DFT results

When gaseous CH3OCH2CH(CH3)OCO is calculated with ωB97M-V//ωB97X-D3(BJ) (remark: not checked against measurements), the adiabatic electron affinity EA_ad is 1.52 eV.

We ran B2GP-PLYP-D3(BJ)//ωB97X-D3(BJ) on gaseous SiHMe (name: hydrido(methyl)silicon) and found that its adiabatic electron affinity EA_ad is 0.67 eV.

We ran B2GP-PLYP-D3(BJ)//ωB97X-D3(BJ) on gaseous CHF2Cl (name: chlorodifluoromethane) (remark: not checked against measurements) and found that its electron affinity (adiabatic, anion in loosely held pieces) is 0.54 eV.

When gaseous WO(OH)(OtBu) (name: (tert-butoxo)(hydroxo)oxotungsten) is calculated with ωB97M-V//ωB97X-D3(BJ) (remark: not checked against measurements), the adiabatic electron affinity EA_ad is 0.63 eV.

When gaseous CH3 (name: methyl radical) is calculated with r²SCAN-D4//ωB97X-D3(BJ) (remark: this method's mean absolute error is over its lab check's limit), the adiabatic electron affinity EA_ad is -0.13 eV.

We ran B2GP-PLYP-D3(BJ)//ωB97X-D3(BJ) on gaseous SeHEt (name: ethylhydridoselenium) (remark: not checked against measurements; the ion is at best metastable) and found that its electron affinity (adiabatic, anion in loosely held pieces) is -0.35 eV and its anion VDE (anion is a weakly bound complex of fragments) is 2.20 eV.

When gaseous PMe2(NCO) (name: (isocyanato)dimethylphosphine) is calculated with PBE0-D3(BJ)//ωB97X-D3(BJ) (remark: not checked against measurements; the ion is at best metastable; a dipole-bound anion wouldn't show in this basis), the electron affinity (adiabatic, anion in loosely held pieces) is 0.00 eV.

When gaseous ZnEt(OMe2) (name: (dimethyl ether)(ethyl)zinc) is calculated with ωB97M-V//ωB97X-D3(BJ) (remark: not checked against measurements), the electron affinity (adiabatic, anion in loosely held pieces) is 0.79 eV.

When gaseous Hf(OMe)3(AsH3) (name: (arsine)trimethoxohafnium) is calculated with ωB97M-V//ωB97X-D3(BJ) (remark: not checked against measurements), the adiabatic electron affinity including structural rearrangement of the anion is 0.65 eV.

We ran ωB97M-V//ωB97X-D3(BJ) on gaseous GaH2(NEtMe) (name: (ethylmethylamido)dihydridogallium) (remark: not checked against measurements; the ion is at best metastable) and found that its adiabatic electron affinity EA_ad is -0.03 eV and its VDE of the anion is 0.75 eV.

When gaseous Y(iPr-fmd)2 (name: bis(N,N'-diisopropylformamidinato)yttrium) is calculated with PBE0-D3(BJ)//ωB97X-D3(BJ) (remark: not checked against measurements; a ground state's spin is unsure; more diffuse functions might bind the anion more; the ion is at best metastable), the adiabatic electron affinity EA_ad is -0.21 eV and the VDE of the anion is 0.05 eV.

When gaseous GaBr2(PMe3) (name: dibromo(trimethylphosphine)gallium) is calculated with ωB97M-V//ωB97X-D3(BJ) (remark: not checked against measurements), the adiabatic electron affinity EA_ad is 2.39 eV.